Calculated properties

Task: estimate the r2SCAN+rVV10 with HSE06 band edges result for Kᵢ in rock-salt PbSe (space group Fm3̄m) (remark: a lower state may be missing; this method missed its lab check).
Answer: minimum stable charge state 0.00 e

Task: estimate the r2SCAN ΔSCF on r2SCAN+rVV10 geometries result for a surface Al atom (bonded to 4 O, and to N of the adsorbate; 1.8 Å below the adsorbate-free surface's top heavy atom) beside intact adsorbed Zr(NMe2)4 on amorphous Al₂O₃ with a surface OH density of 7.2 nm⁻² (surface coverage 0.45 nm⁻²) (remark: its lab check passed, but had no case like this; one small patch, and a learned potential made the glass; the surface is metastable, as it has a lower form; its calibration, in a metal, may not carry over; at best metastable, as a reacted form is lower).
Answer: BE(Al 2p3/2) relative to E_vac of the surface prior to adsorption (single-line experimental calibration) 79.40 eV

Q: What does GGA-PBEsol give for the band of the Si-O stretch of O bonded to Hf and Si (mixed with the Hf-O stretch of O bonded to Hf and Si; one mode per cell) at the reacting site before the step Hf-O-H* + Ti(OMe)4 → Hf-O-Ti(OMe)3* + MeOH (earlier: HfCl4 binds at O-H and loses Cl as HCl, then H2O replaces the grafted group's Cl with OH, releasing HCl (three times)) on (101) surface of α-cristobalite SiO₂ with 4.9 Q³ silanols/nm² (slab model with a cell area of 1.6 nm²)?
A: The mean bond distance of the stretching bonds is 1.619 Å.

Task: estimate the RPBE//rev-vdW-DF2 result for OH adsorbed on Mo(110) already carrying 4.5 N(CH₃)₂ adsorbates per square nanometre (periodic surface cell of 1.12 square nanometres) (remark: the same calculation in rev-vdW-DF2 missed its lab check on clean surfaces).
Answer: reaction energy of formation from gaseous H₂O and gaseous H₂ -0.36 eV and ΔE_ads relative to the clean surface (positive = weaker adsorption) 0.53 eV

Task: estimate the B2GP-PLYP-D3(BJ)//ωB97X-D3(BJ) result for the gas-phase dissociation AsMe2(NHtBu) → AsMe2 + NHtBu (remark: not checked against measurements).
Answer: dissociation energy at 0 K 2.72 eV

Q: What does HSE06 on r2SCAN geometries give for an O atom (bonded to 1 Ga and 2 Zn; 3.50 Å from the defect) at interstitial H (charge -1; as a hydroxyl; nearest metals In at 2.6 Å, In at 2.6 Å, Ga at 2.7 Å, Ga at 2.8 Å and Ga at 3.0 Å) in amorphous In-Ga-Zn oxide (In:Ga:Zn = 1:2:1) (remark: such values missed their lab check; a learned potential made the glass; metals trap two of the electrons, and in HSE06 such forms are almost never as stable as charge +1; includes a lasting rearrangement of the glass)?
A: The nuclear quadrupole coupling constant C_Q of ¹⁷O is 4.44 MHz.

Q: What does RPBE//r2SCAN+rVV10 give for the etch step NF3(g) → 3 F (each on 1 Ga) + N (on 1 N), which frees N2, with the surface's Ga-N formed, and Ga-N and Ga-N parted (NF3 breaking its N-F bond) on clean GaN(101̄0) (lateral cell size: 0.99 nm²) (remark: not checked against measurements)?
A: The reactant adsorption energy (negative if bound) is 0.17 eV and the energy of the product state with respect to the non-interacting reactants is -7.38 eV.

Task: estimate the PBEsol on HSE06 geometries result for C on O's site next to interstitial Li in β-Ga2O3 (space group C2/m) (charge 0, spin 1/2, on the O site with 4 Ga at a mean 2.01 Å, about C1 symmetry, nucleus: C with 4 Ga at 1.92 to 2.23 Å and 1 Li at 2.17 Å, part of the defect and with the most spin) (remark: this charge is never the stable one).
Answer: ¹³C Fermi contact term a 49.5 MHz, dipolar part of the ¹³C hyperfine interaction, (A∥ − A_iso)/2 53.8 MHz and spin density integrated over the atom's Voronoi cell 0.619 electrons

Q: What does HSE06 on r2SCAN geometries give for an extra Rh atom in amorphous Si4O5N2 (charge -1, Fermi level at mid-gap, mean over cells' lowest sites) (remark: not checked against measurements; a learned potential made the glass)?
A: The dissolution energy with respect to a free Rh atom is -2.32 eV.

Task: estimate the HSE06 on r2SCAN+rVV10 geometries result for polar orthorhombic Hf₀.₇₅Zr₀.₂₅O₂ (space group 29) with cation-site Gd at 12.5% and compensating O vacancies on 3.12% of the O sublattice (zero stress, single Hf₂₁Zr₇Gd₄O₆₂ SQS, homogeneous polarization switching via the tetragonal phase) (remark: not checked against measurements).
Answer: polarization switching barrier 38.2 meV per formula unit

Task: estimate the PBEsol on rescaled r2SCAN geometries result for interstitial F in Nb4N3 (space group I4/mmm) (most stable site, F taken from HF with release of H2) (remark: not checked against measurements; the lowest interstitial has a host atom off its site, which may take a high barrier to reach).
Answer: E_sol (no ZPE) 1.81 eV and solution energy including r2SCAN zero-point energy 1.74 eV

Task: estimate the LAK on r2SCAN geometries result for an O atom (bonded to 2 Ga and 1 Zn at 1.84 to 2.15 Å) in amorphous 2:1:3 indium-gallium-zinc oxide (pristine structure from quench run 3) (remark: such values missed their lab check; a learned potential made the glass).
Answer: nuclear quadrupole coupling constant C_Q of ¹⁷O -4.12 MHz

Q: What does r2SCAN on HSE06 geometries give for Ga on Hf's site next to interstitial H in HfZrO4 (space group Pc) (polar orthorhombic phase, Hf and Zr in alternate (001) planes, charge +1, spin 1/2, about C1 symmetry, nucleus: O with 2 Hf at 2.10 to 2.18 Å, 1 Zr at 2.25 Å and 1 O at 2.27 Å, 2.27 Å from the atom with the most spin) (remark: a lower, rearranged state exists)?
A: The ¹⁷O quadrupolar coupling constant CQ is -5.13 MHz and the spin density integrated over the atom's Voronoi cell is 0.380 electrons.

Task: estimate the r2SCAN+rVV10 result for a Hf atom (bonded to 4 F, and to F of the surface) of intact adsorbed HfF4 on β-Si₃N₄(0001) with 6.0 F and 6.0 NH per nm² (surface coverage 0.67 nm⁻²).
Answer: min. Hf-F bond distance 1.88 Å, maximum Hf–F bond length 1.91 Å, Hf–F bond length to the surface 2.31 Å and z coordinate relative to the highest non-hydrogen atom of the slab without adsorbate 2.2 Å

Q: What does r2SCAN+rVV10 on rev-vdW-DF2 geometries give for an ordered monolayer of the thiol C6HF5S (R-SH → RS* + ½ H2, R = pentafluorophenyl) on clean NiAl(110) (packing density 2.89 molecules/nm², 1 per supercell) (remark: not checked against measurements)?
A: The average reaction energy per adsorbate (uncoated surface and gas as reference, negative = favourable) is -1.56 eV and the substrate workfunction (WF) before SAM deposition is 4.87 eV.

Task: estimate the RPBE//rev-vdW-DF2 result for the reaction Hf(NH3)Br2* → Hf(NH2)Br2* + H* on Hf/N-terminated HfN(100) (remark: the barrier may be too low, as DFT didn't follow the whole path).
Answer: activation barrier relative to the adsorbed reactant 0.68 eV

Task: estimate the LAK on r2SCAN geometries result for an O atom (bonded to 3 In and 1 Zn at 1.97 to 2.21 Å) in amorphous In-Ga-Zn oxide (In:Ga:Zn = 5:1:6) (defect-free, quenched sample 7) (remark: such values missed their lab check; a learned potential made the glass; the sign means little, as η is near 1).
Answer: nuclear quadrupole coupling constant C_Q of ¹⁷O -1.60 MHz

Q: What does r2SCAN on r2SCAN+rVV10 geometries give for a surface F atom (bonded to Hf; accepting an H bond from N; 1.7 Å below the adsorbate-free surface's top heavy atom) beside intact adsorbed N2H4 on amorphous HfO2 with 6.7 F per nm² (coverage 0.84 per nm²) (remark: one small patch, and a learned potential made the glass; the surface is metastable, as it has a lower form; a bond of the surface opens)?
A: The net Bader charge of the fluorine atom in the ground state is -0.77 e and the QTAIM charge of F in the presence of the core hole, including the hole's charge is 0.01 e.

Task: estimate the harmonic transition-state theory on rev-vdW-DF2 result for the reaction Ru(CH2CHCHCH2)(PhEt)* → Ru(CH2CHCHCH)(PhEt)* + H* on Ru(10-15) precovered with 5.9 CO per nm² (1.69 nm² cell, PhEt: ethylbenzene) (remark: this method missed its lab check on clean surfaces' barriers; an adsorbed state may be short-lived; may be too fast, as any rise to the separated fragments isn't counted).
Answer: log10 of the forward rate constant in s⁻¹ at 200 °C 7.0, log10 of the forward rate constant in s⁻¹ at 300 °C 8.0 and log10 of the forward rate constant in s⁻¹ at 400 °C 8.6

Task: estimate the PBE0-D3(BJ)/SMD//B3LYP-D4 with 12 explicit outer waters result for the aqueous complexation reaction [Ir(H₂O)₆]3+ + C₃H₄N₂ = [Ir(C₃H₄N₂)(H₂O)₅]3+ + H₂O (ligand, in any protonation state: imidazole) (remark: the same calculation in ωB97M-V/SMD missed its lab check; the method's mean absolute error on like measurements is 3.3 log units; a structure keeps a stray imaginary mode).
Answer: lg K for complex formation at 25 °C 12.7

Q: What does HSE06 give for the (V_O + F_O) complex in α-quartz GeO₂ (charge 0, spin 1/2, about C1 symmetry, nucleus: Ge with 2 O at 1.78 to 1.79 Å, 2.77 Å from the atom with the most spin) (remark: this charge is never the stable one; the isotropic part lacks core polarization)?
A: The smallest-magnitude principal value of the ⁷³Ge hyperfine tensor is -465 MHz, the intermediate-magnitude principal value of the ⁷³Ge hyperfine tensor is -472 MHz and the principal component of A(⁷³Ge) with the largest absolute value is -505 MHz.

Q: What does HSE06 on r2SCAN+rVV10 geometries give for La–Y co-doped polar o-phase HfO₂ (Pca2_1) with La on 3.12% and Y on 3.12% of cation sites, compensated by vacancies on 1.56% of O sites (σ = 0, Hf₃₀LaYO₆₃ SQS (one configuration), lowest path found for P reversal of 32 f.u., no constraint on the path) (remark: not checked against measurements)?
A: The polarization switching barrier is 58.4 meV per formula unit.

Q: What does HSE06 give for the (Crᵢ + Au_Si) complex in Si (charge -1, spin 2, about Cs symmetry, nucleus: Si with 3 Si at 2.34 to 2.36 Å, 1 Au at 2.48 Å and 1 Cr at 2.68 Å, 2.68 Å from the atom with the most spin, mean of 2 alike) (remark: sensitive to the k-mesh; the isotropic part lacks core polarization)?
A: The ²⁹Si principal hyperfine coupling constant (smallest in magnitude) is 28.8 MHz, the ²⁹Si hyperfine parameter A2 (principal values ordered by magnitude) is 30.7 MHz and the silicon-29 hyperfine interaction along the principal axis of strongest coupling is 41.6 MHz.

Q: What does r2SCAN+rVV10 give for an unsupported (112) nanosheet comprising 8 cationic layers of t-ZrO₂ (P42/nmc) (indices for (a, b, c) = (3.6, 3.6, 5.2) Å, 1 HCl(ads) per 37 Å² on each side) (remark: not checked against measurements; the bare film is only metastable; it may have no barrier to the lower form; sensitive to the arrangement of H; only metastable)?
A: The Δ(E_vac − E_VBM) relative to the bare film (bulk VBM, mean of the two faces) is 1.65 eV.